First-principles data

compound & symmetry & system & theory & isotropic ¹⁴N hyperfine coupling a [MHz] & axial ¹⁴N hyperfine coupling b (A∥ = a + 2b) [MHz] & quadrupole coupling eQVzz/h of ¹⁴N [MHz] & net spin on the atom (in its Voronoi cell) [electrons] \\
\hline
w-AlN & - & ($\mathrm{C_{N}}$ + $\mathrm{C_{N}}$) complex, charge +3, spin 1/2, about Cs symmetry, nucleus: N with 4 Al at 1.85 to 1.90 Å, 3.33 Å from the atom with the most spin & PBEsol on HSE06 geometries & 4.28 & 1.40 & -0.20 & 0.027 \\
wurtzite GaN & P6$_3$mc & $\mathrm{Pb_{Ga}}$, charge 0, spin 1/2, about C3v symmetry, nucleus: N with 3 Ga at 1.92 to 1.93 Å and 1 Pb at 2.23 Å, 3.66 Å from the atom with the most spin, mean of 3 alike & PBEsol on HSE06 geometries & 45.0 & 7.38 & 0.12 & 0.152 \\